Calculated properties

HSE run on PbSb2O6 (P-31m) finished: electron complexity factor (HSE06) = 1, HSE06 electron effective mass along the lightest direction = 0.37 m₀, effective mass m* of electrons along the axis of largest mass from the HSE06 hybrid functional = 0.54 m₀, HSE06 minimum direct CB1–CB2 splitting near the CBM = 2.03 eV, assured electron Fermi-surface complexity factor Nv*K* at the HSE06 level = 1, assured electron density-of-states effective mass (HSE06) = 0.41 m₀